DFT results

| Compound | Space group | System | Functional | Remark | Result |
|---|---|---|---|---|---|
| amorphous In-Ga-Zn oxide (In:Ga:Zn = 2:1:3) | - | O atom (neighbours Zn at 1.94 Å (which has 4 O), Zn at 2.00 Å (4 O), In at 2.14 Å (5 O), Zn at 2.18 Å (4 O); 2.32 Å from the defect) at an O vacancy holding two H (charge 0; as two H on metals; the missing O was bonded to 3 In and 1 Zn; nearest metals In at 2.0 Å, Zn at 2.3 Å, In at 2.5 Å, In at 2.5 Å and Zn at 2.6 Å) | HSE06 ΔSCF on r2SCAN geometries | not checked against measurements; a learned potential made the glass | O 1s BE shift vs. mean O BE of the defect-free film -0.43 eV |
| SiBr2I* → SiBr2* + I* on the Mo/Si-terminated (110) surface of tetragonal MoSi2 | - | - | rev-vdW-DF2 | this method missed its lab check; further bonds break past the saddle | intrinsic activation energy of the surface step, from the adsorbed reactant 0.15 eV |
| monoclinic ZrO2 | - | F_i–Cl_O center, in its lowest form at each charge | DD-r2SCAN | not checked against measurements | acceptor level (0/-) above Ev 5.45 eV; d(ET − EV)/dp, 0/-1 level 22 meV/GPa; shift per unit pressure of the (0/-1) trap depth measured from the conduction band edge, EC − ET -20 meV/GPa |
| wurtzite GaN | P63mc | Mn on Ga's site next to interstitial H, charge 0, spin 5/2, about C3v symmetry, nucleus: Ga with 4 N at 1.90 to 1.96 Å, 3.28 Å from the atom with the most spin, mean of 6 alike | r2SCAN on HSE06 geometries | - | nuclear quadrupole coupling constant (NQCC) of gallium-69 -9.68 MHz; net spin within the atom's Voronoi cell 0.011 electrons |
| C | Fd-3m, #227 | C_i–Ge_C center, charge -1, spin 1/2, about Cs symmetry, nucleus: C with 4 C at 1.38 to 1.55 Å, 1.38 Å from the atom with the most spin | r2SCAN on HSE06 geometries | - | net spin within the atom's Voronoi cell -0.002 electrons |
| ordered Ga0.5Al0.5Sb | P-4m2, #115 | Cu_i, an ordered alloy | HSE06 + a hydrogenic model with r2SCAN's band mass | a lower state may be missing; spin-orbit coupling matters here, and is left out; not converged with the cell's size; less sure for a partly filled d or f shell; this method missed its lab check | donor level (+/0) above Ev 1.08 eV; donor level (+/0) below Ec 0.01 eV |
| AuAl2 | Fm-3m | V on Al's site, rich limits set by the pure elements or spontaneous vacancies, ignoring other compounds | RPBE on r2SCAN geometries | not checked against measurements | V impurity formation energy in the Au-rich limit, referenced to bulk V 0.83 eV; V impurity formation energy in the Al-rich limit, referenced to bulk V 1.46 eV |
| a-Al2O3 on a-InGaZn4O7 | - | O atom (bonded to 2 Al at 1.74 to 1.76 Å and 1 Zn at 1.93 Å; bonded to the added Zn; 3.1 Å into the amorphous Al2O3 from the interface) at Zn on Al's site (charge -1; 2.1 Å into the amorphous Al2O3 from the interface) in a stack | r2SCAN ΔSCF on HSE06 geometries | atoms' shifts narrowly missed their lab check; one small model of the interface | O 1s core-electron binding energy shift (ΔCEBE), zeroed at the interior average of the amorphous Al2O3 film without the defect -0.16 eV |